Computed values

clean NiSi(010) (Pnma setting, b the shortest axis), F atom (bonded to Mo, and to Ni of the surface) of intact adsorbed MoF6, adsorbate coverage of 0.89 per nm²; PBEsol ΔSCF on r²SCAN+rVV10 geometries (remark: its lab check passed, but had no case like this; the thin slab distorts; the surface is metastable, as it has a lower form; partly dissociated, with a bond stretched by over 18%; at best metastable, as a reacted form is lower); core-level F 1s binding energy (from the Fermi level, calibrated to one measured line): 684.45 eV
O interstitial in amorphous In-Ga-Zn-O (In:Ga:Zn = 1:3:2), at a site where it rests at charge 0 as a peroxide ion, with O bonded to Zn at 1.98 Å, Zn at 2.07 Å, and O bonded to Ga at 1.85 Å, Ga at 2.13 Å; HSE (remark: a learned potential made the glass; not checked against measurements, and a related check on crystals missed; a single hole may be bound too weakly; one site in one model; includes a lasting rearrangement of the glass); effective correlation energy U: -0.49 eV
HfF4 adsorbed on silicon (100)-(2×1) terminated with one H per dimer atom, undissociated, 0.85 molecules/nm²; r²SCAN+rVV10; deformation energy of the surface: 0.02 eV; deformation energy of the adsorbate: 0.08 eV; interaction energy of the deformed adsorbate and surface: -0.71 eV; nonlocal dispersion term of the adsorption energy: -0.26 eV; zero-point energy change on adsorption: 0.01 eV; highest harmonic wavenumber of the adsorbate: 664 cm-1
monoclinic Ga2O3 in C2/m, β-gallia-type structure, axes b < c < a, β = 104°, in hydrostatic tension; r²SCAN (remark: past the peak, where the crystal may have given way; past the first instability in r2SCAN); hydrostatic tensile stress (at 5% mean linear strain): 5.92 GPa